Computed values

Crystal; Space group; Theory; Result
LiAgAl2S4; No. 82; PET-OMAD-S+D3(BJ) (machine-learned potential); "G_Hill 20.58 GPa; Young's modulus (Voigt–Reuss–Hill average) 55.59 GPa; elastic constant C11 81.64 GPa; elastic constant C12 52.13 GPa; elastic constant C13 54.09 GPa; elastic constant C33 75.78 GPa"
W4Mo2C3; No. 8; MACE-MPA-0 (machine-learned potential); "G_Hill 132.8 GPa; Young's modulus (Voigt–Reuss–Hill average) 354.7 GPa; isotropic Poisson ratio (VRH) 0.336; longitudinal sound speed in the polycrystalline material 6.187 km s⁻¹; transverse sound velocity vt of the polycrystalline aggregate 3.076 km s⁻¹; Debye temperature from elastic wave velocities 440.9 K"